CdPd [Pnma] / DFT-PBEsol / softest optical mode frequency at q = 0 (negative if unstable) 69.13 1/cm